Simulation summary

With r2SCAN, we obtain for monoclinic rubidium orthoborate (P2₁/c, monoclinic) a minimum boron–oxygen bond distance d_min of 1.39 Å and a minimum rubidium–oxygen bond distance d_min of 2.74 Å. With r2SCAN+U, we obtain for monoclinic Fe₅O(PO₄)₃ (P2₁/m, monoclinic) a minimum phosphorus–oxygen bond distance d_min of 1.50 Å and a minimum iron–oxygen bond distance d_min of 1.90 Å. With r2SCAN, we obtain for orthorhombic calcium cerium phosphide (CaCe₃P₄) (Cmmm, orthorhombic) a minimum cerium–phosphorus bond distance d_min of 2.89 Å and a minimum calcium–phosphorus bond distance d_min of 2.97 Å. With r2SCAN, we obtain for La2Rh2Zn (C2/c) a minimum rhodium–zinc bond distance d_min of 2.61 Å and a minimum lanthanum–rhodium bond distance d_min of 2.88 Å. Calculations on La8Sn5P (I-4) with r2SCAN yield a minimum lanthanum–phosphorus bond distance d_min of 3.07 Å and a minimum lanthanum–tin bond distance d_min of 3.23 Å. Calculations on orthorhombic rubidium cerium iron sulfide (RbCeFeS₃) (Cmcm, orthorhombic) with r2SCAN+rVV10 yield a minimum iron–sulfur bond distance d_min of 2.31 Å, a minimum cerium–sulfur bond distance d_min of 2.80 Å and a minimum rubidium–sulfur bond distance d_min of 3.35 Å. Calculations on triclinic C₁₇H₁₈ClNO (P1̄, triclinic) with r2SCAN+rVV10 yield a minimum carbon–hydrogen bond distance d_min of 1.08 Å, a minimum carbon–oxygen bond distance d_min of 1.23 Å, a minimum carbon–nitrogen bond distance d_min of 1.36 Å, a first-neighbor distance r(C–C) of 1.37 Å and a minimum carbon–chlorine bond distance d_min of 1.74 Å. With r2SCAN+U, we obtain for tetragonal potassium barium neptunium fluoride (K₂BaNpF₈) (I4̄m2, tetragonal) a minimum neptunium–fluorine bond distance d_min of 2.29 Å, a minimum barium–fluorine bond distance d_min of 2.66 Å and a minimum potassium–fluorine bond distance d_min of 2.69 Å.